First-principles data

rutile TiO2, gallium-gallium pair (Ga_{Ti}–Ga_{Ti}), charge -1, spin 1/2, about C2 symmetry, nucleus: O with 3 Ti at 1.94 to 2.00 Å, 2.74 Å from the atom with the most spin, mean of 4 alike by r2SCAN on HSE06 geometries (remark: this charge is never the stable one; in a test radical the isotropic part was over 25% off the all-electron value) → ¹⁷O A_iso -4.44 MHz, A_dip(¹⁷O) (A∥ = A_iso + 2A_dip) -4.82 MHz
MgO [Fm-3m, cubic], zirconium replacing magnesium (Zr_{Mg}), charge +1, spin 1/2, about D4h symmetry, nucleus: O with 1 Zr at 2.10 Å and 5 Mg at 2.13 to 2.17 Å, 2.1 Å from the atom with the most spin, mean of 2 alike by HSE06 → ¹⁷O A_iso 1.85 MHz, A_dip(¹⁷O) (A∥ = A_iso + 2A_dip) -0.66 MHz, ¹⁷O NQCC 1.03 MHz, asymmetry parameter η 0.00, ∫(ρ↑ − ρ↓) dV over the atom's Voronoi cell 0.003 electrons, p contribution to the site's PAW-sphere spin magnetisation -0.008 electrons
monoclinic ZrO2, niobium-gallium pair (Nb_{Zr}–Ga_{Zr}), charge -1, spin 1/2, about C1 symmetry, nucleus: O with 1 Nb at 2.13 Å and 3 Zr at 2.16 to 2.28 Å, 2.13 Å from the atom with the most spin by r2SCAN on HSE06 geometries (remark: in a test radical the isotropic part was over 25% off the all-electron value) → ¹⁷O A_iso -1.36 MHz, A_dip(¹⁷O) (A∥ = A_iso + 2A_dip) -2.28 MHz
HfO2 [Pca21], Y on Hf's site next to Zr on Hf's site, charge +1, spin 1, about C1 symmetry, nucleus: O with 3 Hf at 2.06 to 2.30 Å and 1 O at 2.31 Å, 2.81 Å from the atom with the most spin by HSE06 (remark: the electron may be partly the host's own) → ¹⁷O A_iso -23.0 MHz, A_dip(¹⁷O) (A∥ = A_iso + 2A_dip) -28.7 MHz, ¹⁷O NQCC -5.96 MHz, asymmetry parameter η 0.37, ∫(ρ↑ − ρ↓) dV over the atom's Voronoi cell 0.353 electrons, s-projected spin magnetization within the atom's PAW sphere 0.008 electrons
HfZrO4 [Pc], Co on Hf's site, polar orthorhombic phase, Hf and Zr in alternate (001) planes, charge +1, spin 1, about C1 symmetry, nucleus: O with 1 Co at 1.94 Å, 1 Hf at 2.07 Å and 1 Zr at 2.20 Å, 1.94 Å from the atom with the most spin by r2SCAN on HSE06 geometries (remark: a lower, rearranged state exists; the ground state is unsure; in a test radical the isotropic part was over 25% off the all-electron value) → ¹⁷O A_iso -8.40 MHz, A_dip(¹⁷O) (A∥ = A_iso + 2A_dip) -8.13 MHz
bixbyite In2O3 [Ia-3, cubic], fluorine-magnesium pair (F_{i}–Mg_{In}), charge -1, spin 1/2, on the In site with 6 O at a mean 2.18 Å, about C1 symmetry, nucleus: O with 3 In at 2.12 to 2.18 Å and 1 Mg at 2.19 Å, 2.61 Å from the atom with the most spin by r2SCAN on HSE06 geometries (remark: a lower, rearranged state exists; in a test radical the isotropic part was over 25% off the all-electron value) → ¹⁷O A_iso -23.1 MHz, A_dip(¹⁷O) (A∥ = A_iso + 2A_dip) -15.8 MHz
theta-Al2O3, magnesium-gallium pair (Mg_{Al}–Ga_{Al}), charge +1, spin 1, on the Al site with 4 O at a mean 1.77 Å and the Al site with 6 O at a mean 1.93 Å, about C1 symmetry, nucleus: O with 2 Al at 1.83 to 1.97 Å and 1 Mg at 2.12 Å, with the most spin by PBEsol on HSE06 geometries → ¹⁷O A_iso -9.35 MHz, A_dip(¹⁷O) (A∥ = A_iso + 2A_dip) -34.7 MHz, ¹⁷O NQCC -6.68 MHz, ∫(ρ↑ − ρ↓) dV over the atom's Voronoi cell 0.471 electrons
cubic Y2O3 [Ia-3, cubic], vacancy-aluminum pair (Vac_{O}–Al_{Y}), charge -1, spin 1/2, on the Y site with 6 O at a mean 2.28 Å, about C1 symmetry, nucleus: O with 4 Y at 2.24 to 2.34 Å, 6.18 Å from the atom with the most spin by DD-PBE0 on HSE06 geometries → ¹⁷O A_iso -8.59 MHz, A_dip(¹⁷O) (A∥ = A_iso + 2A_dip) -1.17 MHz, ¹⁷O NQCC -0.63 MHz, ∫(ρ↑ − ρ↓) dV over the atom's Voronoi cell 0.009 electrons